First-principles data

Compound  Space group  Method  Remark  Calculated energy gap [eV]
Zn2Hg2S3Se  No. 6  DFT (PBE)  doubtful: the gap is so narrow that the bands may be crossed or inverted  0.08